DFT results

At the MACE-MPA-0 (machine-learned potential) level, ZnAgSr2 in Fm-3m shows a Hill shear modulus of 14.80 GPa, a Young's modulus E in the Hill approximation of 36.57 GPa, an elastic stiffness coefficient c11 of 40.67 GPa, an elastic stiffness coefficient c12 of 14.17 GPa, an elastic stiffness coefficient c44 of 15.94 GPa and a ν_VRH of 0.235.

At the DD-r2SCANH level, cuprite (red copper oxide) (+1.5% shear strain between [110] and [001]) shows a computed minimum direct energy gap of 1.782 eV. As measured, unstrained Cu2O (cuprite, Pn-3m) has a band gap of 2.17 eV.

At the PET-OMAD-S (machine-learned potential) level, SnAlW3Nb3 in R3 shows a bulk modulus B of 196 GPa.

According to rev-vdW-DF2, Pt2Ta in Immm (remark: without LO-TO splitting) has a highest optical phonon frequency at Γ of 173 1/cm.

According to HISS, Cd5SSe4 in I-4 has a computed band gap of 1.98 eV.

According to PBEsol+SOC, Co4Cu3Ge2 in P-3m1 has an average DOS within approximately ±0.2 eV of the Fermi level of 0.811 states/eV per atom, a maximum site-projected spin moment of 0.781 μB and a maximum absolute local orbital moment of 0.032 μB.

According to LDA, LiInO2 in I41/amd has a cell volume per atom of 10.5 Å³/atom.

According to LDA, ordered NiGe0.5Si0.5 in Pmn21 has an average DOS within approximately ±0.4 eV of the Fermi level of 0.304 states/eV per atom.

At the MACE-MPA-0 (machine-learned potential) level, MgY3O in Pm-3m shows a cell volume per atom of 22.8 Å³/atom.

At the r2SCAN level, PbBaTe2 in R3m shows a density ρ of 6.315 g cm⁻³, a ⟨dNN⟩ of 3.353 Å, an a-axis lattice constant of 4.723 Å, a lattice parameter c of 24.49 Å and a mean distance d_avg of the 6 nearest atoms from the Pb site of 3.311 Å.

At the PBEsol level, AgCaSrBa2 in P4/mmm shows an electron-phonon resistivity at 300 K of 45.4 μΩ·cm.

At the LDA level, cubic monocalcium silicate perovskite in Pm-3m (+3% biaxial strain in the (110) plane) (remark: without LO-TO splitting) shows a highest optical phonon frequency at Γ of 741 1/cm.

At the r2SCAN level, B5P3Sb2 in R3m (remark: doubtful: the gap is so narrow that the bands may be inverted) shows a hole conductivity effective mass (directional harmonic mean) of 0.279 m₀.

At the PET-MAD-S 1.6 (machine-learned potential) level, MgCd2SSe2 in Immm (remark: without LO-TO splitting) shows a highest optical phonon frequency at Γ of 229 1/cm.

At the CHGNet 0.3.0+D3(BJ) (machine-learned potential) level, beta-diarsenic tritelluride in R-3m (-4.5% uniaxial strain along [0001], other dimensions held) shows a frequency of the lowest Γ-point optical mode (negative values denote imaginary frequencies) of 32.82 1/cm.

At the PET-MAD-S 1.6 (machine-learned potential) level, Sn2Si3C4Ge in P3m1 (+1% uniaxial strain along [11-20]) (remark: without LO-TO splitting) shows a highest optical phonon frequency at Γ of 860 1/cm.